DFT results

With DFT-PBE, we obtain for tetragonal LaTaTe [P4/nmm] (under 2 GPa pressure) a cell volume per atom of 28.5 A^3/atom.

Calculations on monoclinic Cu2GaInO4 [C2/m] with DFT (LDA) yield a cell volume per atom of 12.1 A^3/atom.

With EAM (force field), we obtain for hexagonal AuPt [P-6m2] (uniaxial strain ε = -1% along [0001]) a cell volume per atom of 16.0 A^3/atom.

Calculations on hexagonal HfNi3 [P63/mmc] with PET-OMat-S (machine-learned potential) yield a cell volume per atom of 12.8 A^3/atom.